LAK on r2SCAN geometries predicts that 4H-SiC (space group P6₃mc) in which In replaces 2.78% of the C atoms (1.3×10²¹ cm⁻³) (uncharged dopants in a regular array, each on a hexagonal site next to 4 silicon atoms, r2SCAN lattice as before doping, 3m symmetry at the dopant, SOC ignored) (remark: not checked against measurements; another form is close in energy, and other methods may prefer it) has a theoretical mean energy of the third-lowest minority-spin impurity band in the gap (above the valence band edge) of 2.25 eV, a theoretical bottom of the third-lowest minority-spin impurity band in the gap (above the valence band edge) of 1.90 eV, a theoretical top of the third-lowest minority-spin impurity band in the gap (above the valence band edge) of 2.52 eV, a filling of the third-lowest minority-spin impurity band in the gap of 21 %, a share on In of the third-lowest minority-spin impurity band in the gap of 31 % and a share on In's neighbors of the third-lowest minority-spin impurity band in the gap of 27 %.